Calculated properties

triclinic C13H18ClNO2S [P-1]
functional: r²SCAN+rVV10
mean Bader basin volume (C): 9.5 Å³
mean Bader basin volume (H): 6.3 Å³
mean Bader basin volume (O): 17.9 Å³
mean Bader basin volume (N): 13.0 Å³
mean Bader basin volume (S): 5.6 Å³
mean Bader basin volume (Cl): 28.7 Å³

rhombohedral Nb3V8Ru [R3m]
functional: r2SCAN meta-GGA
mean Bader basin volume (Nb): 16.5 Å³
mean Bader basin volume (V): 13.1 Å³
mean Bader basin volume (Ru): 21.5 Å³

hexagonal Mg9Cu2Al3Si7 [P-6]
functional: r2SCAN meta-GGA
mean Bader basin volume (Mg): 6.5 Å³
mean Bader basin volume (Cu): 20.9 Å³
mean Bader basin volume (Al): 9.4 Å³
mean Bader basin volume (Si): 34.9 Å³

triclinic Cs3Mo6O2(PO4)2(P2O7)4 [P-1]
functional: r²SCAN+U
mean Bader basin volume (Cs): 36.7 Å³
mean Bader basin volume (Mo): 11.0 Å³
mean Bader basin volume (P): 2.8 Å³
mean Bader basin volume (O): 16.1 Å³

monoclinic Pd3Au2Al2 [C2/m]
functional: r2SCAN meta-GGA
mean Bader basin volume (Pd): 17.5 Å³
mean Bader basin volume (Au): 22.0 Å³
mean Bader basin volume (Al): 6.1 Å³

AuIn2S [R-3m]
functional: r2SCAN meta-GGA
mean Bader basin volume (Au): 26.0 Å³
mean Bader basin volume (In): 18.5 Å³
mean Bader basin volume (S): 24.4 Å³

monoclinic Ca2NiNb2O8 [C2/c]
functional: r²SCAN+U
mean Bader basin volume (Ca): 11.3 Å³
mean Bader basin volume (Ni): 9.5 Å³
mean Bader basin volume (Nb): 9.6 Å³
mean Bader basin volume (O): 13.2 Å³

tetragonal MgPt2Ga [I4/mmm]
functional: r2SCAN meta-GGA
mean Bader basin volume (Mg): 4.9 Å³
mean Bader basin volume (Pt): 21.3 Å³
mean Bader basin volume (Ga): 12.2 Å³

orthorhombic Y3IrSn [Cmcm]
functional: r2SCAN meta-GGA
mean Bader basin volume (Y): 18.1 Å³
mean Bader basin volume (Ir): 38.8 Å³
mean Bader basin volume (Sn): 42.4 Å³

tetragonal BaRuIrP2 [I-4m2]
functional: r2SCAN meta-GGA
mean Bader basin volume (Ba): 25.8 Å³
mean Bader basin volume (Ru): 16.6 Å³
mean Bader basin volume (Ir): 19.4 Å³
mean Bader basin volume (P): 19.2 Å³

tetragonal Mg2ZrS4 [P4122]
functional: r2SCAN meta-GGA
mean Bader basin volume (Mg): 6.1 Å³
mean Bader basin volume (Zr): 12.4 Å³
mean Bader basin volume (S): 31.8 Å³

monoclinic K4AuBi [C2/c]
functional: r2SCAN meta-GGA
mean Bader basin volume (K): 27.0 Å³
mean Bader basin volume (Au): 44.6 Å³
mean Bader basin volume (Bi): 89.6 Å³

tetragonal Ni9RuAl2 [P4/mmm]
functional: r2SCAN meta-GGA
mean Bader basin volume (Ni): 12.2 Å³
mean Bader basin volume (Ru): 14.0 Å³
mean Bader basin volume (Al): 5.1 Å³

monoclinic MnGa2Br6Cl2 [C2/m]
functional: r²SCAN+U+rVV10
mean Bader basin volume (Mn): 12.1 Å³
mean Bader basin volume (Ga): 12.2 Å³
mean Bader basin volume (Br): 38.0 Å³
mean Bader basin volume (Cl): 31.4 Å³

Cs3YBi2 [Ibam]
functional: r²SCAN+rVV10
mean Bader basin volume (Cs): 45.4 Å³
mean Bader basin volume (Y): 20.7 Å³
mean Bader basin volume (Bi): 69.6 Å³

rhombohedral Au3In3Sb [R-3]
functional: r2SCAN meta-GGA
mean Bader basin volume (Au): 26.6 Å³
mean Bader basin volume (In): 22.4 Å³
mean Bader basin volume (Sb): 25.3 Å³